First-principles data

[DFT (LDA)] CdSn3O4 (space group Amm2), sheet, 1 layer: computed smallest direct gap = 1.442 eV
[HSE06@PBE] (110)-oriented CaSeO3 surface (space group Pnma), 7.8 Å film: computed smallest direct gap = 5.675 eV
[HSE06@PBE] (010)-oriented SnSi5 surface (space group Imm2), 11.9 Å film, hydrogen-capped: computed smallest direct gap = 1.233 eV
[DFT (r2SCAN)] W2S3Se (space group Cm), sheet, 1 layer: computed smallest direct gap = 1.930 eV
[r2SCAN+D4] Au2O3 (space group Fdd2): computed smallest direct gap = 1.512 eV
[HSE06@PBE] MgP2SnS6 (space group C2): computed smallest direct gap = 2.935 eV
[DFT (PBE)] GeSi2N4 (space group P2_1/m): computed smallest direct gap = 4.135 eV
[DFT (r2SCAN)] zinc-blende GaAs (space group F-43m), (110) surface, 10.2 Å film: computed smallest direct gap = 1.429 eV; vs expt.: bulk GaAs (ZnS type, F-43m): band gap 1.35 eV (298 K)
[r2SCAN0] (110)-oriented PaYO4 surface (space group I4_1/amd), 7.5 Å film: computed smallest direct gap = 5.662 eV
[r2SCAN+D3(BJ)] Rb2SnO2 (space group P212121), (100) surface, 8.8 Å film: computed smallest direct gap = 2.059 eV
[DFT (PBE)] MoTiZnO6 (space group Cm): computed smallest direct gap = 2.086 eV
[PBE+D3] (100)-oriented Al3PAs2 surface (space group I-4m2), 4.0 Å film: computed smallest direct gap = 2.107 eV